Simulation summary

Calculations on titanium vanadium nitride (TiVN<sub>2</sub>) (R-3m, no. 166) (+2.4% axial strain in the [11-20] direction) with DFT (PBEsol) yield an average volume per atom of 9.0 Å3/atom. With hybrid DFT (HSE06), we obtain for scandium gallium aluminum nitride (Sc<sub>3</sub>Ga<sub>2</sub>Al<sub>2</sub>N<sub>7</sub>) (R3m, no. 160) a lattice constant a of 3.039 Å, a lattice parameter c of 51.74 Å, a density of 5.131 g cm⁻³, an average distance from each atom to its closest neighbor of 2.127 Å, a minimum first-shell distance around Ga of 2.116 Å and a longest Ga bond length in the first coordination shell of 2.141 Å. Calculations on the Au-Ni compound Au<sub>5</sub>Ni<sub>4</sub> (C2/m, no. 12) (ferromagnetic (010) planes stacked antiferromagnetically) with DFT (PBEsol) yield an average volume per atom of 14.1 Å3/atom. With DFT (PBEsol), we obtain for ordered ZnSiP<sub>1.5</sub>Sb<sub>0.5</sub> (C2, no. 5) (remark: without LO-TO splitting) a top zone-centre optical mode of 470 cm⁻¹.